BeHg₃Te₅Zn in Pm
functional: r2SCAN
density: 6.945 g cm⁻³
average nearest-neighbor distance: 2.657 Å
a-axis length: 7.714 Å
b lattice parameter: 4.456 Å
unit-cell parameter c: 18.47 Å
lattice parameter β (conventional cell): 98.12 degrees

As₃Sc₅Se₃ in Pmm2
functional: r2SCAN
density: 3.465 g cm⁻³
average nearest-neighbor distance: 2.576 Å
a-axis length: 4.281 Å
b lattice parameter: 12.67 Å
unit-cell parameter c: 6.064 Å
mean Sc–neighbor distance (4 nearest neighbors): 2.615 Å